Sc2In2GaN5 in R3m (ε_biax = +1.5% in the (0001) plane) was studied in DFT-LDA, where its effective mass of electrons equals 0.46 m0.
In the lab, unstrained GaSe (phase not stated) shows an electron mass of 0.17 m_e (in the basal plane, direct-gap conduction band minimum). gamma-gallium(II) selenide in R3m (ε_biax = +1% in the (0001) plane) was studied in PBE+D3(BJ), where its effective mass of electrons equals 0.09 m0.
Zr3Si3N8 in R3 (+1% [0001] uniaxial strain) was studied in LAK, where its effective mass of electrons equals 1.01 m0.
Within GGA-PBE, aluminium niobate (AlNbO4) in I41/a is found to have an effective mass of electrons of 1.80 m0.
GaAl5As6 in Pmm2 was studied in GGA-PBEsol (remark: doubtful), where its effective mass of electrons equals 0.33 m0.
Within PBEsol+U, Ba2TiMnO6 in Fm-3m (remark: not the ground state; doubtful) is found to have an effective mass of electrons of 0.39 m0.
Within GGA-PBE, CaSrTi2O6 in Pmm2 (in the unit cell of CaSrHf2O6) (remark: doubtful) is found to have an effective mass of electrons of 0.86 m0.
Within GGA-PBEsol, LuF3 in P-3c1 (+2.4% uniaxial strain along [0001]) (remark: doubtful) is found to have an effective mass of electrons of 0.42 m0.
Within r²SCAN, K2NaAsCl6 in Fm-3m (P = 4 GPa) is found to have an effective mass of electrons of 0.53 m0.
CsNbWO6 in Imma (ε_biax = +1.5% in the (100) plane) was studied in DFT-LDA, where its effective mass of electrons equals 0.81 m0.
Sr2CaHf3O9 in P4/mmm (P = 4.5 GPa) was studied in GGA-PBE, where its effective mass of electrons equals 0.47 m0.
Li3Al2NiO6 in C2/m was studied in GGA-PBEsol (remark: doubtful), where its effective mass of electrons equals 4.18 m0.
Within GGA-PBE, cubic BZO (ε_biax = -1.5% in the (001) plane) is found to have an effective mass of electrons of 0.49 m0.
MgTe3 in P-421m was studied in r²SCAN, where its effective mass of electrons equals 0.19 m0.
Within DFT-LDA, Y2Al5N7 in R-3m is found to have an effective mass of electrons of 0.38 m0.
Pb2ZrSnO6 in P4/mmm (P = 8 GPa) was studied in DFT-LDA, where its effective mass of electrons equals 0.26 m0.
Within GGA-PBEsol, Ga2AlP2As in P3m1 (ε_biax = -3.6% in the (0001) plane) is found to have an effective mass of electrons of 0.33 m0.
Within DFT-LDA, LuAP (LuAlO3) in R3c is found to have an effective mass of electrons of 0.38 m0.
Hf3ZrO8 in C222 was studied in LAK, where its effective mass of electrons equals 0.69 m0.
Within PBE+D3+SOC, CsCu3S2 in P-3m1 (-4.5% strain along the [1-100] axis, no transverse cell relaxation) is found to have an effective mass of electrons of 0.45 m0.
Within GGA-PBE, InAl2P3 in P3m1 (ε_biax = -1.2% in the (0001) plane) is found to have an effective mass of electrons of 0.34 m0.
MgZn3S2Se2 in P3m1 was studied in GGA-PBEsol, where its effective mass of electrons equals 0.15 m0.
Within GGA-PBEsol, CsSnClIBr in P4/mmm (+2.4% strain along the [100] axis, no transverse cell relaxation) (remark: doubtful: the gap is so narrow that the bands may be inverted) is found to have an effective mass of electrons of 0.07 m0.
InAl3O6 in Cm was studied in GGA-PBE, where its effective mass of electrons equals 0.34 m0.
GeSi4C5 in Cm was studied in GFN1-xTB (tight binding), where its effective mass of electrons equals 0.41 m0.
Ga8Se7S in P3m1 was studied in PBE+D3, where its effective mass of electrons equals 0.13 m0.
cadmium metastannate (CdSnO3) in R32 was studied in GGA-PBE, where its effective mass of electrons equals 0.13 m0.
InGa3Se3S in P3m1 (at 6 GPa) was studied in rev-vdW-DF2 (remark: doubtful), where its effective mass of electrons equals 0.11 m0.
When GaN (phase not stated) at ambient pressure is measured, the electron mass is 0.2 m_e (isotropic, conduction band minimum). GaN in P63/mmc (at 1.5 GPa) was studied in r2SCAN+rVV10, where its effective mass of electrons equals 0.20 m0.
Within GFN1-xTB (tight binding), B2NP in R3m is found to have an effective mass of electrons of 0.70 m0.
PbSbO3 in Fm-3m was studied in r²SCAN (remark: doubtful: the gap is so narrow that the bands may be inverted), where its effective mass of electrons equals 0.23 m0.
Within PBE+rVV10L, MgLa2O4 in I4/mmm (+2.4% [110] uniaxial strain) is found to have an effective mass of electrons of 0.58 m0.